| Crystal | Symmetry | Case | Functional | WGP extinction ratio at 193 nm [dB] | Wire-grid polarizer transmittance at 193 nm [%] |
|---|---|---|---|---|---|
| KNaMg2Si4O10F2 | C2/m, #12 | - | Meep, on r2SCAN with the gap of HSE06 | 0.1 | 97 |
| Ta6Fe7 mu phase | - | - | Meep, on r2SCAN | 18.6 | 32 |
| Sr4GaSn3 | Amm2, #38 | - | Meep, on r2SCAN | 10.8 | 24 |
| cubic BSb | - | gap: HSE06, wavelength: 193, period: 100, width: 30, height: 150 | Meep, on r2SCAN with the gap of HSE06 | 25.1 | 40 |
| SrGa2Te4 | Cccm, #66 | - | Meep, on r2SCAN+rVV10 with the gap of HSE06 | 21.6 | 33 |
| chalcopyrite BeSiAs2 | - | - | Meep, on r2SCAN with the gap of HSE06 | 23.1 | 38 |
| Fe3Co4Si | R-3m, #166 | - | Meep, on r2SCAN | 22.3 | 28 |
| tetragonal Sr2NiWO6 | - | - | Meep, on r2SCAN+U with the gap of HSE06 | 20.7 | 27 |
| Bi6RuO12 | R-3, #148 | - | Meep, on r2SCAN | 31.4 | 27 |
| cubic CdF2 | - | gap: G0W0, wavelength: 193, period: 100, width: 30, height: 150 | Meep, on r2SCAN with the gap of G0W0 from r2SCAN | 0.1 | 97 |
| Sc3Se3S | I4132, #214 | - | Meep, on r2SCAN+rVV10 | 24.3 | 28 |
| GaSb2Te4 | R-3m, #166 | - | Meep, on r2SCAN+rVV10 | 12.7 | 24 |
| SrNi2P4 | Fddd, #70 | - | Meep, on r2SCAN | 25.5 | 28 |
| MnV2O5 | Cmcm | - | Meep, on r2SCAN+U with the gap of HSE06 | 36.4 | 29 |
| Y3CoO6 | R-3, #148 | - | Meep, on r2SCAN with the gap of HSE06 | 28.6 | 30 |
| AgCr2Te4 | Fd-3m, #227 | - | Meep, on r2SCAN | 20.0 | 27 |
| Pd2BiTe | P-6m2 | - | Meep, on r2SCAN+rVV10 | 13.4 | 25 |
| La3Cu2Sn7 | Cmmm, #65 | - | Meep, on r2SCAN | 12.1 | 29 |
| ordered Ga1.5Al0.5O3 | R-3, #148 | - | Meep, on r2SCAN with the gap of HSE06 | 5.2 | 71 |
| Cu2InAlSe4 | I-4, #82 | - | Meep, on r2SCAN with the gap of HSE06 | 36.0 | 26 |
| HfTa2C3 | P-3m1, #164 | - | Meep, on r2SCAN | 25.6 | 29 |
| Fe2Al13 | P-1, #2 | - | Meep, on r2SCAN | 8.5 | 28 |
| Ag2Au3Zn3 | P4mm, #99 | - | Meep, on r2SCAN | 11.0 | 23 |
| η6-Cu5Sn4 | C2 | - | Meep, on r2SCAN | 9.5 | 26 |